Simulation summary

Task: estimate the r2SCAN result for BaMgAl intermetallic (I4/mmm).
Answer: formation energy -0.16 eV per atom

Task: estimate the vdW-DF2 result for fergusonite NbLaO4 (C2/c) (remark: doubtful: it includes the strain energy of another functional's geometry).
Answer: formation energy -3.47 eV per atom

Task: estimate the PBEsol result for Sc4PS4 (I4/m).
Answer: formation energy -1.87 eV per atom

Task: estimate the PET-OMAD-S (machine-learned potential) result for BaSrSn2N4 (barium strontium tin nitride) (I-4).
Answer: formation energy -0.41 eV per atom

Task: estimate the RPA@r2SCAN result for SnMgTeO6 (P312).
Answer: formation energy -1.82 eV per atom

Task: estimate the PET-OMAD-S (machine-learned potential) result for ordered Cs1.5Rb0.5Se (P-4m2).
Answer: formation energy -1.08 eV per atom

Task: estimate the r2SCAN result for Sn2SSeTe2 (C2) (remark: doubtful: it includes the strain energy of another functional's geometry).
Answer: formation energy -0.23 eV per atom

Q: What does r2SCAN+rVV10 give for Pt2NbSSe5 (P3m1)?
A: The formation energy is -0.61 eV per atom.